Calculations on the reaction O-H* + AlMe3 → O-AlMe2* + CH4 (AlMe3 = trimethylaluminium) at a full inhibitor layer of acetic acid (bound by AcOH + OH* → C2H3O2* + H2O; 3.4 per nm²) on amorphous SiO2 with 4.1 OH/nm² (1.45 nm² slab cell, gas phase at 10 Pa) with transition-state theory on optB88-vdW//r²SCAN+rVV10 (remark: not checked against measurements; one patch of a glass that a learned potential made; the slab has a lower form; with estimated vibrations) yield a log10(r_net / s⁻¹) per site at 150 °C, competing reactions neglected of 0.7, a log10(r_net / s⁻¹) per site at 250 °C, competing reactions neglected of 0.6 and a log10(r_net / s⁻¹) per site at 350 °C, competing reactions neglected of 0.2.
With DFT-LDA, we obtain for rutile TiO2 with 5 Sn for Ti in 8 formula units (one quasi-random cell, stress-free, space group Imm2, the ideal rutile cell's axes a ≤ b) (remark: not checked against measurements) a lattice constant a of 4.667 Å, a lattice parameter b of 4.667 Å, a c lattice parameter of 3.093 Å, a V/f.u. of 33.68 Å3 and a maximum deviation from 90° of the angles between lattice vectors of 0.1 degrees.
With r²SCAN+rVV10//rev-vdW-DF2, we obtain for the (1 1 1) surface plane of dinickel silicide (Ni2Si) (Pnma, No. 62) (outer planes as cut: Si/Si/Ni/Ni at depths of 0.0/0.2/0.8/0.9 Å, axes: 5.0 × 3.7 × 7.0 Å) (remark: not checked against measurements) a workfunction of 5.01 eV. In the lab, Ni2Si (Pnma) shows a work function of 4.94 eV.
Calculations on CH2NCH2 adsorbate on the silicon-terminated (112) face of tetragonal-phase WSi2 with RPBE//rev-vdW-DF2 (remark: the same calculation in rev-vdW-DF2 missed its lab check) yield a formation energy relative to CH4(g), NH3(g) and H2(g) of 2.43 eV.
Calculations on the Ag_C defect in diamond (carbon) with r²SCAN with HSE06 band edges (remark: such peaks were too low in GaN) yield a peak emission energy E_em for hole capture at charge -1 (if radiative) of 3.36 eV.
Calculations on Tl-substituted SiGe (F-43m, 3.12% Tl occupancy on the Ge site, 7.3×10²⁰ cm⁻³) (ordered alloy, periodic dopants in charge state q = 0, undoped lattice parameters from r2SCAN, w/o SOC) with TASK on r²SCAN geometries (remark: not checked against measurements) yield a dopant-induced VB edge shift (host-core reference) of 0.209 eV, a spectral weight retained by the valence band edge of 88 %, a projection of the VBM state onto Tl of 6.9 %, a CBM energy of the doped crystal relative to the pristine CBM, after alignment at the host cores of 0.057 eV, an unfolded weight at the conduction band edge E_c of 98 % and a Tl character at the bottom of the conduction band of 1.2 %.
With r²SCAN-D4//PBE0-D3(BJ), we obtain for the gas-phase reaction Pt(CO)3(SMe2) → Pt(CO)2(SMe2) + CO (remark: not checked against measurements) a bond dissociation enthalpy at 298 K of 80.5 kJ/mol.
With rev-vdW-DF2, we obtain for the reaction CH3NCH* → CH3NC* + H* on Si-terminated MnP-type RhSi(011) (axes b < a < c) a carbon-hydrogen distance in the activated complex (bond being broken) of 1.73 Å, a magnitude of the TS imaginary frequency with the slab atoms held fixed of 685 cm-1, a q_Bader(ads) at the TS of -0.68 e and a ZPE difference between transition state and initial state of -0.17 eV.
Calculations on an In atom (bonded to 5 O; 3.46 Å from the defect) at an O vacancy (charge 0; the missing O was bonded to 3 In and 1 Zn; nearest metals Zn at 1.9 Å, In at 2.1 Å, In at 2.2 Å, In at 2.7 Å and Zn at 3.3 Å) in amorphous In-Zn oxide (In:Zn = 1:1) with r2SCAN meta-GGA (remark: not checked against measurements; a learned potential made the glass; the structure isn't a minimum in HSE06; it may ionize in a larger cell; with the core hole its sign may differ) yield an initial-state In 1s core-level binding energy shift relative to the In average in the defect-free film of 0.31 eV and a defect-induced initial-state shift in the In 1s binding energy of the same atom of 0.00 eV.
Calculations on WO2 on W(110) with optB88-vdW//rev-vdW-DF2 (remark: the same calculation in rev-vdW-DF2 missed its lab check on binding energies) yield a Gibbs adsorption energy within the harmonic approximation at 200 °C and 10 Pa of -4.97 eV, a Gibbs adsorption energy within the harmonic approximation at 300 °C and 10 Pa of -4.69 eV and a Gibbs adsorption energy within the harmonic approximation at 400 °C and 10 Pa of -4.41 eV.
Calculations on adsorbed Al(CH3)F on Al/Ni-terminated NiAl(110) with optB88-vdW//rev-vdW-DF2 (remark: the same calculation in rev-vdW-DF2 missed its lab check) yield a ΔE_form (ref. Al(s), CH4(g), HF(g), H2(g)) of -2.29 eV.
Calculations on the K_In defect in indium monophosphide (InP) with r²SCAN+rVV10 yield a number of unpaired electrons in the 0 charge state of 0.0, a number of unpaired electrons in the -1 charge state of 1 and a number of unpaired electrons in the -2 charge state of 0.0.